Calculated properties

DD-RSH-CAM predicts that O vacancy in Bi2S6O21 [P-1] (site 2i at 0.23 0.7 0.03) (remark: further charges may be stable) has a (0/+2) defect level above the top of the valence band of 3.15 eV and a (0/+2) defect level below the bottom of the conduction band of 5.25 eV. r2SCAN with HSE06 band edges gives interstitial N in Hf3N4 [C2/m] (remark: further charges may be stable) a (+2/+3) defect level above the top of the valence band of 0.34 eV. HSE06 hybrid DFT gives Tm vacancy in TmPtSb [F-43m] (remark: 4f levels left out) a (-1/0) defect level above the top of the valence band of 0.01 eV, a (-1/0) defect level below the bottom of the conduction band of 0.60 eV, a (-2/-1) defect level above the top of the valence band of 0.06 eV, a (-2/-1) defect level below the bottom of the conduction band of 0.55 eV, a (-3/-2) defect level above the top of the valence band of 0.13 eV and a (-3/-2) defect level below the bottom of the conduction band of 0.48 eV. r2SCAN with HSE06 band edges gives a W atom occupying a Ta lattice site (WTa) in CsTa3O6(SeO3)2 [P-3m1] (Wyckoff position 2d (1/3, 2/3, 0.3)) a (0/+1) defect level above the top of the valence band of 3.38 eV, a (0/+1) defect level below the bottom of the conduction band of 0.77 eV, a (-2/0) defect level above the top of the valence band of 3.48 eV and a (-2/0) defect level below the bottom of the conduction band of 0.66 eV.